Computed values

| Formula | Space group | Case | Functional | Result |
|---|---|---|---|---|
| PtRu3 | Pm-3m | - | rSCAN | volume 13.9 Å³ per atom |
| ordered MgS₀.₆Se₀.₂Te₀.₂ | Imm2, orthorhombic | - | r²SCAN0 | calculated smallest direct gap 3.826 eV |
| Mn₄Al₃Si | P4/mmm, tetragonal | - | PBEsol | lattice constant a 2.838 Å; lattice constant c 11.88 Å; density 5.706 g/cm³; mean distance to the nearest neighbour 2.477 Å; shortest distance from Si to its first shell of neighbours 2.383 Å; longest distance from Si to its first shell of neighbours 2.383 Å |
| Mg₄ZnCdS₆ | C2/m, monoclinic | at 5 gigapascals | r²SCAN | calculated band gap 2.24 eV |